Compound, Symmetry, Case, Theory, Remark, Result
Pt(111)/amorphous HfO2/Pt(111) stack, -, Hf atom (bonded to 6 O at 2.04 to 2.50 Å and 1 N at 2.22 Å; bonded to the added N; 3.0 Å into the amorphous HfO2 from the electrode's outer plane) at interstitial N (0.9 Å outside the electrode's outer plane) in a stack, PBEsol ΔSCF on r²SCAN geometries, "atoms' shifts narrowly missed their lab check; one small model of the interface; the stack has a lower, rebuilt form; the oxide's binding energies are probably too high", "ΔBE (Hf 4f, Fermi-referenced solid minus vacuum-referenced HfF4 gas) -9.53 eV"
clean m-ZrO2(-111), -, "surface Zr atom (bonded to 6 O, and to Cl of the adsorbate; 1.3 Å below the adsorbate-free surface's top heavy atom; one of 3 alike) beside intact adsorbed TiCl4, coverage = 0.75/nm2", r²SCAN on r²SCAN+rVV10 geometries, -, Zr Bader charge (ground state) 2.63 e; Bader charge of Zr with the core hole (hole charge included) 2.66 e; max–min spread in initial-state Zr 3d5/2 chemical shifts among like atoms 0.25 eV
ferroelectric Pca2_1 Hf0.5Zr0.5O2(001) film sandwiched between W(110) electrodes under short-circuit conditions, -, "8 cation planes thick, ordered alloy, bcc W strained to fit the film, abrupt single-domain model, polarization counted from cubic fluorite, with 1/2 O removed for each outermost cation at its top interface, at the top electrode", TASK on r²SCAN+rVV10 geometries, the same calculation in r2SCAN+rVV10 missed its lab check; includes any change in the interface's bonding, ferroelectric modulation of the electron barrier height (polarisation away from minus towards the electrode) 0.46 eV
solid Fe(C12H28N2)Cl2 (C12H28N2 has SMILES CN(CCN(C)C(C)(C)C)C(C)(C)C), -, "molecular crystal, space group C2/c, 2 formula units per primitive cell", rev-vdW-DF2, -, calculated density 1.335 g/cm3; unique-axis lattice constant 7.052 Å
ZnTe, F-43m, "Al on Zn's site next to a vacancy of Te, charge +1, Cs symmetry, local vibrational mode: the 2nd highest of 4", HSE06 at r²SCAN's lattice, the structure may be metastable in r2SCAN, harmonic frequency calculated in the 64-atom host supercell with one k-point 273 1/cm
"initially bare rutile SnO2(110), after adsorbing 4.7 H per nm²", -, "removal of one surface atom as H2O(g), 1.29 nm² cell", HSE06//r²SCAN+rVV10, "not checked against measurements; a rebuilt layer, which a real surface needn't reach; an upper bound; electrons probably enter the slab's conduction band, so it's sensitive to the cell and method; its electronic state is in doubt; sensitive to the slab's thickness", "ΔE_removal at the most favorable site found, with any ligands drawn from the surface 1.25 eV"
"Tl-substituted 4H-SiC (P63mc, 2.78% of Si atoms replaced, dopant density 1.3×10²¹ cm⁻³)", -, "ordered array of neutral impurities on hexagonal (h) sites, 4 nearest-neighbor C, pure host's r2SCAN lattice, local symmetry 3m, spin-orbit coupling neglected", LAK on r²SCAN geometries, "not checked against measurements; another form is close in energy, and other methods may prefer it", mag. moment/dopant 0.99 Bohr magnetons; local magnetization on Tl 0.09 Bohr magnetons; spin moment on the atoms adjacent to Tl 0.34 Bohr magnetons
clean Pd(111), -, "surface Pd atom (bonded to 9 Pd, and to Ti of the adsorbate; level with the adsorbate-free surface's top heavy atom; one of 3 alike) beside the adsorbed product of the step TiCl4 → TiCl3* + Cl*, coverage = 0.95/nm2", RPBE ΔSCF on r²SCAN+rVV10 geometries, "its lab check passed, but had no case like this; the product may have lower forms", Pd 3d5/2 core-level binding energy relative to EF (calibrated against one experimental peak) 335.39 eV; ΔEB(Pd 3d5/2) relative to the substrate line 0.30 eV
amorphous oxide with a metal composition of In:Ga:Zn = 2:1:3, -, "Zn atom (bonded to 3 O; to 4 O without the defect; 2.57 Å from the defect) at interstitial H (charge -1; as a hydroxyl; nearest metals Zn at 2.3 Å, Zn at 2.3 Å, Zn at 2.5 Å, Zn at 2.6 Å and Zn at 2.8 Å)", HSE06 on r²SCAN geometries, "such values missed their lab check; a learned potential made the glass; metals trap two of the electrons, and in HSE06 such forms are almost never as stable as charge +1; includes a lasting rearrangement of the glass", ⁶⁷Zn quadrupole coupling constant (C_Q) 15.4 MHz
amorphous oxide with a metal composition of In:Ga:Zn = 4:2:3, -, "O atom (bonded to 2 In and 2 Zn; 2.62 Å from the defect) at an O vacancy with one H 3.5 Å away (charge -1; as H on metal; the missing O was bonded to 3 In and 1 Zn; the metals nearest to the vacant site are In at 1.9 Å, In at 2.2 Å, In at 2.2 Å, In at 2.4 Å and Zn at 2.9 Å)", r²SCAN, "not checked against measurements; a learned potential made the glass; it may ionize in a larger cell; metals trap two of the electrons, and in HSE06 such forms are almost never as stable as charge +1; without the cell's charged background, about 0.2 eV higher per unit of positive charge; with the core hole its sign may differ", "O 1s binding energy shift without final-state effects, relative to the O average in the defect-free film 0.07 eV; initial-state O 1s core-level binding energy shift relative to the same atom in the defect-free structure -0.19 eV"
CH3OH adsorbed on the Al/Cu-terminated (101) surface of θ-CuAl2, -, -, detailed balance with unit sticking on optB88-vdW//rev-vdW-DF2, the same calculation in rev-vdW-DF2 missed its lab check on binding energies, log10 k_des(200 °C) in s⁻¹ 8.7; log10 k_des(300 °C) in s⁻¹ 10.0; log10 k_des(400 °C) in s⁻¹ 10.8
otherwise adsorbate-free Si(001)-(2×1), -, "reaction NH2* → NH* + H* (decomposition of an adsorbed fragment; the group's H moves to a surface Si atom that is two bonds from its site, and its N atom bonds to a surface Si atom that is bonded to its site) at the two atoms of one dimer (Si-NH2 and Si-H), surface supercell of 2.36 nm²", transition-state theory on RPBE//r²SCAN+rVV10, r2SCAN+rVV10 missed its lab check on barriers; a spin crossing wasn't calculated; its electronic state is in doubt, "log₁₀ of the first-order rate constant for barrier crossing at 400 °C, in s⁻¹ -1.3; log₁₀ of the first-order rate constant for barrier crossing at 600 °C, in s⁻¹ 1.9; log₁₀ of the first-order rate constant for barrier crossing at 800 °C, in s⁻¹ 3.9; log₁₀ of the first-order rate constant for barrier crossing at 1000 °C, in s⁻¹ 5.3"